Computed values

crystal	symmetry	case	theory	remark	result
gaseous LuBr	-	name: lutetium monobromide	PBE0-D3(BJ)//ωB97X-D3(BJ)	not checked against measurements	VIE 6.96 eV; adiabatic ionization energy 6.91 eV
Ir(111) with adsorbed Ir(CH₂CHCH₂)₂(CH₂CHCH)	-	-	RPBE//rev-vdW-DF2	the same calculation in rev-vdW-DF2 missed its lab check	formation energy referenced to solid Ir and gas-phase CH₄ and H₂ 10.79 eV
one Sb atom on a free-standing pristine TiS₂ monolayer with the octahedral 1T structure	-	-	RPBE on r2SCAN+rVV10 geometries	not checked against measurements; assumes that the spin changes freely	activation energy for penetration of the sheet from the site where it lands 2.93 eV
the third transition state in the aqueous cleavage of the In-O bond of [In(OH)3-OSi(OH)3]⁻ (a cluster model of a silicate of In) by H2O2 (keeping its O-O bond)	-	3 further explicit waters, etchant at 1 mol/L, a path on which the metal first binds the new group; at this point: In-O breaks	ωB97M-V/SMD//B3LYP-D4	-	Wiberg bond index of the In–O bond to the leaving group 0.07; IAO net charge q(In) of the central atom 1.57 e; charge of the departing O atom in the intrinsic atomic orbital basis -0.92 e
amorphous InGaZnO₄ with an areal OH density of 6.9 groups/nm²	-	reaction O-AlEt2* + H2O → O-AlEt(OH)* + C2H6 (co-reactant's ligand exchange; following O-H* + AlEt3 → O-AlEt2* + C2H6; the grafted Al is bonded to one O and one OH of the surface), 1.16 nm² cell	transition-state theory on HSE06-D3(BJ)//r2SCAN+rVV10	r2SCAN+rVV10 missed its lab check on barriers; one patch of a glass that a learned potential made; the reference surface relaxed to a lower form	log10 of the gas-surface reaction rate in s⁻¹ per free site at a reactant gas pressure of 1 Torr and 100 °C -0.4; log10 of the gas-surface reaction rate in s⁻¹ per free site at a reactant gas pressure of 1 Torr and 200 °C -0.1; log10 of the gas-surface reaction rate in s⁻¹ per free site at a reactant gas pressure of 1 Torr and 300 °C 0.2; log10 of the gas-surface reaction rate in s⁻¹ per free site at a reactant gas pressure of 1 Torr and 400 °C 0.3; log10 k (s⁻¹) for barrier crossing from the adsorbed state, 100 °C 2.2; log10 k (s⁻¹) for barrier crossing from the adsorbed state, 200 °C 4.3
an adatom of P on free-standing monolayer 2H-MoSe2	-	-	r2SCAN+rVV10	the same atoms are lower as another defect; not checked against measurements	binding energy of the free neutral atom to the sheet (positive if bound) 0.53 eV
amorphous Ta2O5 with 4.7 OH per nm², carrying the product of MoCl5 → MoCl4* + Cl* (with one of the surface's O pulled off it and onto the Mo in the product's settled form)	-	reaction MoOCl4* + H2 → MoHCl4(OH)*, 1.27 nm² cell, gas at 10 Pa	transition-state theory on HSE06-D3(BJ)//r2SCAN+rVV10	not checked against measurements; a higher saddle may lie on the way; one patch of a glass that a learned potential made; the precursor's own reaction is doubtful; the product can fall back, so it assumes a further step that takes 1 s; the reference surface relaxed to a lower form; the slab has a lower form; with estimated vibrations	log10 of the net rate per site in s⁻¹ at 150 °C, ignoring competing reactions -21.4; log10 of the net rate per site in s⁻¹ at 250 °C, ignoring competing reactions -19.5; log10 of the net rate per site in s⁻¹ at 350 °C, ignoring competing reactions -18.2; log10 of the net rate per site in s⁻¹ at 450 °C, ignoring competing reactions -17.3
gaseous AlMe2(OEt)	-	name: ethoxodimethylaluminium	binary-encounter-Bethe (BEB) theory on Hartree-Fock orbitals with an ωB97M-V threshold	not checked against measurements	maximum total electron ionization cross section σ_max 15.6 Å²; electron energy at the peak of the ionisation cross section 75 eV
short-circuited Pt(001)/PbTiO₃(001)/Pt(001) capacitor with a tetragonal P4mm film	-	17 cation planes thick, ending in TiO2, fcc Pt strained to fit the film, abrupt single-domain model, with Nb in place of all the outermost cations at its top interface, polarized away from the top interface	LDA on r2SCAN+rVV10 geometries	not checked against measurements; a band edge may be pinned at the Fermi level	normal component of the electric field within the film (negative if directed against the polarisation) 0.3 MV/cm
gaseous SiH(SH)⁻	-	doublet, anion of: hydrido(sulfanyl)silicon	ωB97X-D3(BJ)	-	centre-to-ligand Si–H distance 1.538 Å; r(Si-S) 2.259 Å; angle H-Si-S 90 °
GaN(10-10), with one F on each top Ga and one H on each top N	-	-	r2SCAN ΔSCF on r2SCAN+rVV10 geometries	its lab check passed, but had no case like this	binding energy Eb of the 1s level of interior nitrogen approximately 6 Å deep (with respect to the vacuum level, aligned to one measured peak) 403.72 eV
wurtzite ZnO	P6₃mc	Ga-for-Zn substitution, charge +1, no free-carrier scattering, 1e20 defects/cm³, averaged over directions	r2SCAN + T-matrix and Boltzmann transport	this method missed its lab check on dopants that give free carriers; the defect's scattering is probably a little low	lattice contribution to thermal conductivity at 300 K including boundary scattering with Lb = 20 nm 10.4 W/m·K; lattice contribution to thermal conductivity at 300 K including boundary scattering with Lb = 100 nm 20.5 W/m·K; lattice contribution to thermal conductivity at 300 K including boundary scattering with Lb = 1000 nm 33.4 W/m·K
Ru	P63/mmc	free-standing 1.07 nm thick (0001) film, 5 atomic layers, with 7.9 F atoms/nm² adsorbed in an ordered layer on the top face	PBEsol on rescaled r2SCAN geometries	not checked against measurements	E_ads per F atom (vs. ½ F₂, negative = exothermic, ZPE excluded) -3.03 eV
reaction MoO2Cl2* + SiH3* → MoO2Cl* + SiH3Cl* on Si-terminated hexagonal MoSi2(10-11)	-	-	rev-vdW-DF2	this method puts whole depositions too far uphill	ΔE_rxn (species adsorbed separately) 0.52 eV
H₃PO₄-mediated hydrolytic B-O cleavage of B(OH)₂-OSi(OH)₃ (a cluster representing borosilicate glass) in water	-	3 further explicit waters, etchant at 1 mol/L, associative path	ωB97M-V/SMD//B3LYP-D4	this method missed its lab check	G(reactant complex) − G(separated reactants) at 25 °C 18.1 kJ mol⁻¹; ΔG_TS1 relative to the sum of the isolated reactants (B–O bond making, T = 25 °C) 41.3 kJ mol⁻¹; Gibbs free energy at 25 °C of adduct intermediate Int1 referenced to the infinitely separated reactants 38.6 kJ mol⁻¹; free energy of intermediate 2 (an adduct) with respect to the isolated reactants at 25 °C 55.9 kJ mol⁻¹; ΔG of the product complex vs. separated reactants (25 °C) 31.7 kJ mol⁻¹
amorphous In-Ga-O with In:Ga = 1:5	-	In atom (neighbours O at 2.05, 2.12, 2.14, 2.19, 2.42 and 2.52 Å; nearest metal Ga at 2.95 Å; 4.65 Å from the defect) at an O vacancy (charge +1; the missing O was bonded to 3 Ga; nearest metals Ga at 1.7 Å, Ga at 1.8 Å, Ga at 2.3 Å, Ga at 2.7 Å and Ga at 3.4 Å)	LAK on r2SCAN geometries	not checked against measurements; a learned potential made the glass; the structure isn't a minimum in HSE06; the isotropic part lacks core polarization; this form is never the stable one in HSE06	isotropic part of the ¹¹⁵In hyperfine tensor 39.7 MHz; A_min(¹¹⁵In) (hyperfine principal value of smallest magnitude) 35.6 MHz; A_mid(¹¹⁵In) (hyperfine principal value of intermediate magnitude) 36.4 MHz; largest-magnitude principal value of the ¹¹⁵In hyperfine tensor 47.0 MHz
IrAl	Pm-3m	F trapped at a vacancy of Ir, F next to 6 Al, including the vacancy's formation, F taken from F2 gas, removed Ir referred to the pure element	PBEsol on rescaled r2SCAN geometries	not checked against measurements; the real crystal is probably full of vacancies, unlike this ideal one	heat of solution without zero-point correction -0.96 eV; ΔE_sol (with r2SCAN ZPE correction) -0.96 eV
polar orthorhombic (Pca21) HfO2 with Y on 6.25% of the cation sites and compensating vacancies on 1.56% of the O sites	-	(111) film at -2% biaxial strain, one quasi-random Hf30Y2O63 cell, single domain, axis 1 the long one and 3 along the polarization as counted from fluorite	r2SCAN+rVV10	not checked against measurements	piezoelectric coefficient e33 -1.63 C m⁻²; piezoelectric coefficient e31 -0.95 C m⁻²; piezoelectric coefficient e32 -1.45 C m⁻²; piezoelectric coefficient e15 -0.09 C m⁻²; piezoelectric coefficient e24 0.68 C m⁻²
the gas-phase ligand exchange MoOCl3 + Al(CH3)3 → MoO(CH3)Cl2 + Al(CH3)2Cl	-	-	r2SCAN-D4//ωB97X-D3(BJ)	not checked against measurements	enthalpy change from reactants to products at 298 K -73.7 kJ mol⁻¹
Au	Fm3̄m	decohesion at a (111) layer of tin atoms substituting for gold, 3.39 Sn per nm² or 1 per 4 primitive cells of the plane, neutral cell, cut between atomic planes 2.38 Å apart, with Sn in the crystal before cleaving	r²SCAN	-	Bader charge on Sn 0.88 e; nearest Sn–Au separation 2.917 Å; length increase ΔL perpendicular to the sheet 0.16 Å
gaseous TeF	-	name: tellurium monofluoride	ωB97X-D3(BJ)	-	Hirshfeld charge q(Te) 0.22 e; Hirshfeld charge q(F) -0.22 e; Hirshfeld spin population on the Te atom 0.93; Hirshfeld spin population on the F atom 0.07
an isolated pair of neutral W and Pt atoms	-	lowest electronic state found, relative to the separate atoms	scalar-relativistic PBE0	not checked against measurements; lacks spin-orbit coupling, which matters here	V(r = 1.1 Å) 180.3 eV; V(r = 1.2 Å) 109.8 eV; V(r = 1.3 Å) 66.55 eV; V(r = 1.4 Å) 39.76 eV; V(r = 1.5 Å) 22.77 eV; V(r = 1.6 Å) 12.17 eV
Ge–H oxidation in Ge(SiH₃)F₂–H (SiGe model cluster) by HO₂⁻(aq)	-	3 further explicit waters, etchant at 1 mol/L, multistep oxidation	PBE0-D3(BJ)/SMD//B3LYP-D4	this method missed its lab check; ωB97M-V's barriers for Ge and SiGe are far above those from measured etch rates	maximum Gibbs energy rise from the reactants or any on- or off-path minimum to a later transition state at 25 °C 103.8 kJ mol⁻¹; log10 of the Eyring rate constant per bond (s⁻¹) at 25 °C and 1 M etchant -5.4
monoclinic Ga₂O₃	-	As-for-Ga substitution, charge 0, on the Ga site with 6 O at 1.94 to 2.07 Å, atom: As with 6 O at 1.91 to 2.38 Å, part of the defect	r2SCAN ΔSCF	such values missed their lab check	ΔEB(As 3d) relative to As_Ga (q = +2) -2.66 eV; initial-state contribution to the As 3d core-level shift relative to substitutional As on the Ga site in charge state +2 -2.87 eV; final-state relaxation contribution to the As 3d BE shift (reference: As on the Ga sublattice at charge +2) 0.21 eV